Simulation summary

trigonal Ga2 P1 Sb1 in P3m1, No. 156; r2SCAN+D4 (remark: doubtful); DOS within ~0.2 eV of E_F: 0.021 states/eV per atom
IrTe2 in P-3m1; DFT (PBE); DOS within ~0.2 eV of E_F: 0.613 states/eV per atom; average v_F: 5.313 10⁵ m/s
B2 IrAl in Pm-3m; revPBE (remark: doubtful); DOS within ~0.2 eV of E_F: 0.289 states/eV per atom
tetragonal Au1 Sn3 in P4/mmm, No. 123; rSCAN (remark: doubtful); DOS within ~0.2 eV of E_F: 0.534 states/eV per atom; average v_F: 8.590 10⁵ m/s
orthorhombic Ce1 Ni1 Si2 in Cmcm, No. 63; DFT (PBEsol); DOS within ~0.2 eV of E_F: 1.087 states/eV per atom
MoPt2-type VPt₂; DFT (PBE); DOS within ~0.2 eV of E_F: 0.720 states/eV per atom; average v_F: 4.451 10⁵ m/s
cubic Al1 C1 Ni3 in Pm3̄m, No. 221, +1.5% uniaxial strain along [110]; DFT (PBEsol); DOS within ~0.2 eV of E_F: 0.412 states/eV per atom; E_strained − E_unstrained: 1.126 meV atom⁻¹; σ (uniaxial, tension positive): 2.542 GPa
monoclinic Mo1 Re1 S4 in Pm, No. 6, +1% uniaxial strain along [100], other dimensions held; DFT-LDA; DOS within ~0.2 eV of E_F: 0.522 states/eV per atom
NbN in Fm-3m, at 1.5 GPa; r2SCAN meta-GGA; DOS within ~0.2 eV of E_F: 0.498 states/eV per atom
rhombohedral Fe1 Ir1 Li2 O4 in R3̄m, No. 166; DFT (PBEsol); DOS within ~0.2 eV of E_F: 0.672 states/eV per atom; near-E_F spin polarization: -19.03 %; maximum site-projected spin moment: 3.903 Bohr magnetons
Co6Pd in C2/m, -1.2% biaxial strain in the (001) plane; DFT (PBEsol); DOS within ~0.2 eV of E_F: 1.049 states/eV per atom; near-E_F spin polarization: -73.70 %; maximum site-projected spin moment: 1.687 Bohr magnetons; mean in-plane stress σ_∥ (positive = tensile): -4.288 GPa
orthorhombic O4 Ti1 V1 in Cmmm, No. 65, +3% uniaxial strain along [001]; DFT (PBE); DOS within ~0.2 eV of E_F: 0.628 states/eV per atom; near-E_F spin polarization: 99.98 %; maximum site-projected spin moment: 0.971 Bohr magnetons; E_strained − E_unstrained: 9.916 meV atom⁻¹; σ (uniaxial, tension positive): 8.293 GPa